When a Sb atom (in C4H9O2Sb; bonded to 2 O, and to O of the surface) of the adsorbed product of the step O-Sb(OEt)2* + H → O-Sb(OEt)(OCHMe)* + H2 (earlier: Sb(OEt)3 binds at O-H and loses OEt as EtOH) on OH-terminated α-cristobalite SiO2(101) bearing 4.9 single Si–OH groups per square nanometer (areal coverage of 0.61 per square nanometer) is calculated with r²SCAN ΔSCF on r²SCAN+rVV10 geometries (remark: not checked against measurements; the product may have lower forms), the initial-state part of the Sb 3d5/2 shift (relative to Sb bonded to 3 O in gaseous Sb(OEt)3) is 0.93 eV.